Simulation summary

HISS run on cubic Y2O3, substitutional Ni on the Y site, on Y bonded to 6 O at 2.28 Å on average, magnetization 1 μB per cell at charge +2 and 0 μB per cell at charge +1, not the lowest-energy form at charge +2 (remark: the same atoms are lower as another defect; the carrier changes its orbital on the way; the host also self-traps holes; such barriers missed their lab check, and real ones can be far lower) finished: Marcus capture barrier (hole capture at charge +1) = 0.04 eV